Computed values

DFT-HSE06 run on As3 Ge1 In1 Zn1 [Cm, #8], (010) facet, 4.1 Å thick film finished: E_vac − E_CBM = 3.66 eV
DFT-HSE06 run on Cr1 K1 Li1 O4 [I-4, #82], (100) facet, 11.0 Å thick film finished: E_vac − E_CBM = 2.44 eV
r2SCAN+D3(BJ) run on Sb2 Te3 [P-3m1, #164], freestanding sheet, N = 3 layers finished: E_vac − E_CBM = 4.21 eV
DFT (LDA) run on Bi2 Ga1 Sb1 Te6 [Pm, #6], freestanding sheet, N = 2 layers (remark: doubtful) finished: E_vac − E_CBM = 4.92 eV
SG4 run on ordered Sc0.5Ga0.5N [Cm, #8], (010) facet, 8.4 Å thick film finished: E_vac − E_CBM = 2.34 eV
WC run on Mn2Sn3O8 [C2/m], (100) surface, 10.0 Å film finished: E_vac − E_CBM = 4.06 eV
DFT-HSE06 run on Ga2NP [Pmc21], (110) surface, 15.2 Å film finished: E_vac − E_CBM = 3.88 eV
DFT-r2SCAN run on Br1 Cl1 O2 Sc2, Te_Br defect in a sheet, substituted fraction x = 1/4 (remark: doubtful) finished: E_vac − E_CBM = 6.00 eV